| formula | symmetry | system | method | remark | result |
|---|---|---|---|---|---|
| CuInPI | I2_12_12_1 | neutral Cu monovacancy (VCu), 32-atom supercell, referenced to the pure elements | PBE | doubtful: it includes the strain energy of another functional's geometry | defect formation enthalpy ΔHf 0.45 eV |
| Mo3ReS8 | Pmm2 | As atom occupying a S lattice site (AsS) (site 3 of 4), dopant: As, 12.5% | LDA | - | electronic DOS in a window of about ±0.4 eV centered on the Fermi energy 0.023 states/eV per atom |